Simulation summary

compound & space group & functional & magnetic moment [μB per atom] \\
\hline
VRb$_{2}$Cl$_{4}$F$_{2}$ & C2/m, monoclinic & r2SCAN+U+rVV10 & 0.00 \\
YFeO3 & P63cm & r2SCAN+U & 0.00 \\